{"compound": "H-covered Ge(111)", "system": "reaction GeH3SiH3(g) + H* → SiH3* + GeH4(g) (exchange with a surface group; the two bonds swap partners) at a surface Ge atom, 1.25 nm² cell", "method": "r²SCAN+rVV10", "zero-point correction to the activation barrier (from the adsorbed state) [eV]": -0.06, "zero-point correction to the transition-state energy (relative to the separated reactants) [eV]": -0.03, "zero-point correction to the adsorption energy before reaction [eV]": 0.02, "zero-point correction to the reaction energy (from the separated reactants to the separated products) [eV]": -0.01}
{"compound": "otherwise clean Si(001)-2×1 with an in-plane strain of +3.0%", "system": "reaction SiH2Cl* → SiH2* + Cl* (decomposition of an adsorbed fragment; the group's Cl moves to a surface Si atom that is three or more bonds from its site, and its Si atom bonds to a surface Si atom that is two bonds from its site) at the two atoms of one dimer (Si-SiH2Cl and Si-Cl), 2.51 nm² simulation cell", "method": "r²SCAN+rVV10", "remark": "a bare dimer is flat rather than buckled in some state; on this stretched face a flat dimer may be lower; the reference surface relaxed to a lower form", "zero-point correction to the activation barrier [eV]": -0.03}
{"compound": "clean InAs(001) beta2(2x4)", "system": "reaction PH3(g) → PH2* + H* (dissociative adsorption) at the two atoms of one dimer (bare As and bare As), top-layer dimer, 2.96 nm² cell", "method": "r²SCAN+rVV10", "zero-point correction to the activation barrier (from the adsorbed state) [eV]": -0.13, "zero-point correction to the transition-state energy (relative to the separated reactants) [eV]": -0.08, "zero-point correction to the adsorption energy before reaction [eV]": 0.05, "zero-point correction to the reaction energy (from the separated reactants to the product) [eV]": 0.05}
{"compound": "crystalline SiO2 in the α-cristobalite form, (101) face, with 4.9 F atoms/nm²", "system": "ligand transfer F* + Si(CH3)3(OCH3) → OCH3* + SiF(CH3)3, which hands OCH3 to a top Si atom (originally bonded to 3 O and 1 F), in-plane supercell area: 1.63 nm2", "method": "r²SCAN+rVV10", "zero-point correction to the activation barrier (from the adsorbed state) [eV]": -0.02, "zero-point correction to the transition-state energy (relative to the separated reactants) [eV]": -0.02, "zero-point correction to the adsorption energy before reaction [eV]": 0, "zero-point correction to the reaction energy (from the separated reactants to the separated products) [eV]": 0.00}
{"compound": "amorphous Al2O3 with 7.2 F per nm²", "system": "ligand transfer F* + SiCl(CH3)3 → Cl* + SiF(CH3)3, which hands Cl to a top Al atom (originally bonded to 2 O and 2 F), 1.11 nm² cell", "method": "r²SCAN+rVV10", "remark": "one patch of a glass that a learned potential made; the surface is metastable, as it has a lower form", "zero-point correction to the activation barrier (from the adsorbed state) [eV]": 0.00, "zero-point correction to the transition-state energy (relative to the separated reactants) [eV]": 0.04, "zero-point correction to the adsorption energy before reaction [eV]": 0.04, "zero-point correction to the reaction energy (from the separated reactants to the separated products) [eV]": 0.00}
{"compound": "β-phase Si3N4 (0001) surface functionalized with NH2 at 6.0 groups/nm² and NH at 6.0 groups/nm²", "system": "etch step (*N)2(*NH)GeF + HF(g) + H2O(g) → (*N)2GeF2···*NH2 + H2O(g) (HF adding across the Ge-N back bond (to *NH), with H2O as the proton's relay; Ge in place of the reacting Si atom), lateral cell size: 1.50 nm²", "method": "r²SCAN+rVV10", "remark": "a proton is already shared or passed in the adsorbed state", "zero-point correction to the activation barrier (from the adsorbed state) [eV]": -0.14, "zero-point correction to the co-adsorption energy of both molecules before reaction [eV]": 0.22}
{"compound": "otherwise bare AlN(10-10) surface", "system": "reaction GaCl2* + H* → GaCl* + HCl(g) (elimination from an adsorbed fragment; the group's Cl leaves with the other site's H) at two bonded surface atoms (Al-H and N-GaCl2), computational cell spanning 1.23 nm^2", "method": "r²SCAN+rVV10", "remark": "the saddle covers only part of the step; the surface rearranged as it relaxed", "zero-point correction to the activation barrier [eV]": -0.03}
{"compound": "(0001) surface of GaN with an Cl : top-Ga ratio of 3 : 4", "system": "etch step *GaCl2 + *N + HF(g) + H2O(g) → *GaCl2-F + *N-H + H2O(g), where F is shared with Ga (HF splitting its H-F bond over GaCl2 and N, with H2O as the proton's relay), in-plane supercell area: 1.05 nm2", "method": "r²SCAN+rVV10", "remark": "other bonds change too; the polar slab has an unscreened field; the saddle covers only a later part of the step", "zero-point correction to the activation barrier (from the adsorbed state) [eV]": -0.11, "zero-point correction to the transition-state energy (relative to the separated reactants) [eV]": 0.06}